{"formula": "AgBrCl", "sg": "Cm", "case": "sheet, 4 layers", "xc": "rVV10", "D(E) averaged from about 0.2 eV below to about 0.2 eV above EF [states/eV per atom]": 0.704}
{"formula": "Sr2CoTcO6 (100) surface", "sg": "I4/m, tetragonal", "case": "d_slab = 8.2 Å", "xc": "HISS", "remark": "not the ground state", "largest local magnetic moment (spin contribution) [Bohr magnetons]": 2.967}
{"formula": "Cu2BSe3 (100) surface", "sg": "Cmc21, orthorhombic", "case": "d_slab = 11.0 Å", "xc": "DFT-r2SCAN", "surface energy per unit area [J/m²]": 0.36}
{"formula": "LaFeO3", "sg": "R-3c", "case": "(11-20) surface, 10.9 Å film", "xc": "DFT-HSE06", "remark": "doubtful", "calculated E_gap [eV]": 1.20}
{"formula": "SrMg11Pt", "sg": "P-1, triclinic", "case": "neutral strontium antisite on the magnesium site (SrMg) (next to 8 Mg and 2 Pt), relative to the pure elements, supercell of 26 atoms", "xc": "DFT-HSE06", "remark": "doubtful: it includes the strain energy of another functional's geometry", "formation energy E_f [eV]": 1.49}
{"formula": "ordered In0.75Ga0.25P", "sg": "I212121, orthorhombic", "case": "neutral vacancy on the phosphorus sublattice (VP) (next to 2 Ga and 2 In), supercell size: 32 atoms", "xc": "DFT-PBEsol", "average outward displacement of the defect's nearest neighbors [Å]": -0.122, "maximum host-atom displacement [Å]": 0.730}
{"formula": "Y2CoSi2", "sg": "C2/m, monoclinic", "xc": "DFT-HSE06", "net magnetization [μ_B/atom]": 0.34}
{"formula": "MgPtGa3 (100) surface", "sg": "I4mm, tetragonal", "case": "d_slab = 3.8 Å", "xc": "MACE-MPA-0 (machine-learned potential)", "surface energy per unit area [J/m²]": 0.73}
{"formula": "NbWTi2C4", "sg": "R-3m, rhombohedral", "xc": "DFT-PBEsol", "D(E) averaged from about 0.4 eV below to about 0.4 eV above EF [states/eV per atom]": 0.339}
{"formula": "BaMgAuZn", "sg": "R3m", "case": "(11-20) surface, 4.7 Å film", "xc": "r2SCAN+SOC", "surface energy per unit area [J/m²]": 0.67}
{"formula": "Ta4Hf3VC6", "sg": "P1", "xc": "DFT-r2SCAN", "density [g/cm³]": 12.86, "⟨dNN⟩ [Å]": 2.151, "cell parameter a [Å]": 5.459, "b [Å]": 6.306, "c [Å]": 6.332, "avg. distance from V to its 4 NNs [Å]": 2.115}
{"formula": "CdO", "case": "(101) film, about 10 Å thick", "xc": "DFT-PBEsol", "cell parameter a [Å]": 6.656, "b [Å]": 6.656, "⟨dNN⟩ [Å]": 2.073, "vertical height h between the lowest and highest atoms [Å]": 8.716}
{"formula": "PtSTe", "sg": "Pm, monoclinic", "case": "chlorine-on-sulfur substitution (ClS) (site 3 of 4), substitution level 1/16", "xc": "r2SCAN+D3(BJ)", "D(E) averaged from about 0.4 eV below to about 0.4 eV above EF [states/eV per atom]": 0.306}
{"formula": "SnGe5Se3TeS2", "sg": "Cm", "xc": "DFT-HSE06", "remark": "doubtful: it includes the strain energy of another functional's geometry", "formation energy referenced to the Cm phases of SnGe5Se3Te3 and SnGe5Se3S3 [meV atom⁻¹]": -9.813}
{"formula": "TiTaW2", "sg": "P-3m1", "case": "neutral W vacancy (next to 4 Ti and 4 W), 36-atom cell, from the pure elements", "xc": "r2SCAN+SOC", "remark": "doubtful: it includes the strain energy of another functional's geometry", "formation energy E_f [eV]": 3.80}
{"formula": "LaYSc6", "sg": "P-6m2, hexagonal", "xc": "DFT-HSE06", "D(E) averaged from about 0.4 eV below to about 0.4 eV above EF [states/eV per atom]": 1.331, "polycrystalline shear modulus in the Voigt-Reuss-Hill approximation [GPa]": 21.70, "Young's modulus E in the Hill approximation [GPa]": 56.46, "C11 [GPa]": 74.56, "C12 [GPa]": 36.55, "C13 [GPa]": 27.79}
{"formula": "TlCuS", "sg": "P4/nmm, tetragonal", "case": "nitrogen-on-sulfur substitution (NS), substitution level 1/8", "xc": "SG4", "calculated highest occupied to lowest unoccupied eigenvalue gap [eV]": 0.000}
{"formula": "Zr2Sn3S5Se5", "sg": "Cm", "case": "sheet, 1 layer", "xc": "HISS", "calculated E_gap [eV]": 1.19}
{"formula": "MnFe6Co7", "sg": "P2/m, monoclinic", "xc": "PBEsol+DMFT", "largest long-lived d-shell local moment in the paramagnetic state [Bohr magnetons]": 2.561, "maximum short-time (τ = 0) d-shell moment [Bohr magnetons]": 3.034}
{"formula": "ZrS2 (100) surface", "sg": "P21/m, monoclinic", "case": "d_slab = 4.8 Å", "xc": "DFT-HSE06", "electron affinity [eV]": 4.75}
{"formula": "D019 Fe3Ga", "case": "platinum-on-iron substitution (PtFe), with 8.33% platinum", "xc": "DFT-r2SCAN", "cell parameter a [Å]": 5.212, "c [Å]": 4.255, "average distance from the dopant site to its 12 nearest neighbors [Å]": 2.626, "volumetric strain based on volume per atom [%]": 3.017}
{"formula": "MgRuAs (10-10) surface", "sg": "P-62m, hexagonal", "case": "d_slab = 17.3 Å", "xc": "HSE12", "E_vac − EF [eV]": 4.04}
{"formula": "Ca3BSbO3", "sg": "P63/mmc, hexagonal", "case": "sulfur-on-oxygen substitution (SO), substitution level 1/18", "xc": "DD-RSH-CAM", "calculated width of the largest electronic gap close to EF [eV]": 3.349, "calculated highest occupied to lowest unoccupied eigenvalue gap [eV]": 3.349}
{"formula": "W2MoAl", "sg": "Ama2, orthorhombic", "case": "iron-on-molybdenum substitution (FeMo), substitution level 1/8", "xc": "DFT-PBEsol", "D(E) averaged from about 0.4 eV below to about 0.4 eV above EF [states/eV per atom]": 0.474}